Computed values

At the r2SCAN meta-GGA level, KICl2 (space group R-3m) shows a hole mass (harmonic mean over directions) of 1.338 m_e.

According to DFT (PBEsol), Sc3AgN (space group Pm-3m) has a Drude plasma energy (mean over directions) of 2.274 eV, a resistivity times mean free path, ρλ (mean over directions) of 11.07 10⁻¹⁶ Ω m², a Poisson's ratio (Hill average) of 0.336, a longitudinal speed of sound in a polycrystal of 5.806 km/s, a transverse speed of sound in a polycrystal of 2.888 km/s and an elastic Debye temperature of 376.6 K.

According to DFT (PBEsol), MgZnSe2 (space group P3m1) has a bulk modulus of 55 GPa.

According to PET-OMAD-S (machine-learned potential), C15 ScNi2 has a bulk modulus of 146 GPa.

According to MS2, AlB2-type LuB2 (space group P6/mmm) has a density of states within about 0.4 eV of the Fermi level of 0.260 states/eV per atom.

According to PET-OMAD-S (machine-learned potential), L12 ZrAl3 (space group Pm-3m) has a bulk modulus of 95 GPa.

According to GFN1-xTB (tight binding), SiGe (space group P-3m1) (+3% biaxial strain in the (0001) plane) has an energy relative to the unstrained cell of 20.06 meV/atom and a mean in-plane stress, positive in tension of 4.366 GPa.

According to DFT-LDA, Pb2Si (space group Fm-3m) has a density of states within about 0.2 eV of the Fermi level of 0.446 states/eV per atom and a mean Fermi velocity of 8.030 10⁵ m/s.